Simulation summary

| formula | space group | system | functional | remark | result |
|---|---|---|---|---|---|
| Ta2NbN3 | Imm2 | - | PET-MAD-S 1.6 (machine-learned potential) | - | formation enthalpy -1.36 eV per atom |
| Ag | P6/mmm | - | GFN1-xTB (tight binding) | without LO-TO splitting | top zone-centre optical mode 171 cm-1 |
| BiTiSc2O6 | R3, No. 146 | - | MACE-MPA-0 (machine-learned potential) | - | V/N 12.7 Å³/atom |
| RbLuSe2 | R-3m | - | DFT-PBE | - | lowest optical phonon frequency at Γ (imaginary shown as negative) 63.09 cm-1 |
| ZrTaC2 | P4/mmm, No. 123 | - | MACE-MPA-0 (machine-learned potential) | - | formation enthalpy -0.78 eV per atom |
| ordered GaTe0.375Se0.375S0.25 | Cm, No. 8 | +4.5% axial strain in the [010] direction | HSE06@PBE | - | computed lowest direct bandgap 0.869 eV |
| SnNbSr2O6 | P4/mmm, No. 123 | - | TPSS | - | DOS within ~0.2 eV of E_F 0.397 states/eV per atom |
| YH2Cl | P6/mmm | - | DFT-PBEsol | - | G_H 22.86 GPa; isotropic Young's modulus in the Voigt–Reuss–Hill (VRH) scheme 61.34 GPa; single-crystal elastic constant C11 127.0 GPa; single-crystal elastic constant C12 37.38 GPa; single-crystal elastic constant C13 3.39 GPa; single-crystal elastic constant C33 250.6 GPa |
| Co2Ru2TiTa | Imm2, No. 44 | biaxial ε_∥ = -3%, (010) plane | rev-vdW-DF2 | - | DOS within ~0.2 eV of E_F 1.232 states/eV per atom; energy relative to the unstrained structure 32.18 meV/atom; half-trace of the in-plane stress tensor (compression negative) -12.90 GPa |
| NbLiOH3 | P-1, No. 2 | - | DFT-r2SCAN | - | computed E_g 0.00 eV |
| ordered Mg0.25Cd0.25Zn0.5S | Amm2, No. 38 | (010) in-plane biaxial strain of +3.6%, no out-of-plane cell relaxation | DFT-PBEsol | - | harmonic mean of the directional hole effective masses 0.400 m_e; energy relative to the unstrained structure 24.53 meV/atom; half-trace of the in-plane stress tensor (compression negative) 4.947 GPa |
| HfZrO4 | Pmmn | +3% uniaxial strain along [010], other dimensions held | GW (G0W0@PBE) | - | computed E_g 5.50 eV |
| VCaAsO6 | Cm, No. 8 | (001) in-plane biaxial strain of +1%, no out-of-plane cell relaxation | DFT-HSE06 | - | computed E_g 3.86 eV |
| Hf5Pt3Si8 | Pm | - | DFT-PBEsol | - | V/N 16.0 Å³/atom |
| In3Ag2Au3Pd4 | P-3m1, No. 164 | under 9 GPa | vdW-DF-cx | - | DOS within ~0.4 eV of E_F 0.318 states/eV per atom |
| MoAl2 | Fm-3m, No. 225 | using the Al2Cu cell parameters | DFT-PBEsol | without LO-TO splitting | top zone-centre optical mode 359 cm-1 |